Simulation summary

Q: What does DFT-r2SCAN give for a neutral Pt vacancy in MgWPt2 (space group P4/mmm) (32-atom cell)?
A: The density of states within about 0.4 eV of the Fermi level is 0.453 states/eV per atom.